According to r2SCAN+rVV10, the sodium(110)/tungsten diphosphide (010) interface has a W_sep of 1.26 J m-2, a shortest distance across the interface of 2.77 angstrom and a contact potential of -2.15 eV.
At the r2SCAN+rVV10 level, the gadolinium titanate (110)/barium stannate (110) interface shows a W_sep of 1.44 J m-2, a shortest distance across the interface of 1.82 angstrom and an interfacial dipole shift of -0.622 eV.